First-principles data

SiO2(101) (α-cristobalite, 4.9 F/nm²), etch step (*O)SiF3 + HCl(g) → *OH + SiClF3(g) (HCl breaking the last Si-O back bond; once the site has reacted with 2 HF), lateral cell size: 1.63 nm² by r2SCAN+rVV10 (remark: this method missed its lab check on barriers) → activation barrier (from the adsorbed state) 1.37 eV, transition-state energy (relative to the separated reactants) 1.08 eV, reverse barrier (from the adsorbed products) 1.04 eV, overall barrier (largest rise from any state to a later one, desorption included) 1.37 eV
Si(111) with one H on each top Si atom, etch step (*Si)SiF3 → *SiF + SiF2(g) (SiF2 leaving), in-plane supercell area: 1.15 nm2 by ωB97M-V//r2SCAN+rVV10 with a CCSD(T) cluster correction (remark: r2SCAN+rVV10 missed its lab check on barriers) → activation barrier 2.38 eV, reverse barrier (from the adsorbed products) 0.39 eV, overall barrier (largest rise from any state to a later one, desorption included) 2.38 eV